Computed values

| formula | symmetry | case | theory | remark | result |
|---|---|---|---|---|---|
| orthorhombic LaTiO3(100) | - | 8.4 Å film | HSE | - | density of states within about 0.2 eV of the Fermi level 0.405 states/eV per atom |
| Ca2Ag4ZnAl3 | P-4m2 | Vac_Ag⁰ defect (site 3 of 3), 30-atom cell | DFT-LDA | - | density of states within about 0.4 eV of the Fermi level 0.488 states/eV per atom |
| CoPt2 | I4/mmm | - | GGA-PBEsol | - | density of states within about 0.4 eV of the Fermi level 1.064 states/eV per atom; spin polarisation near the Fermi level -38.10 %; largest spin moment on one atom 2.017 μB |
| Mn2GeI6 | P-31m | Cu_i⁰ defect, 27-atom cell | PBEsol+DMFT | not the ground state | largest lasting moment of a d shell in the paramagnet 4.875 μB; largest instantaneous moment of a d shell 4.888 μB |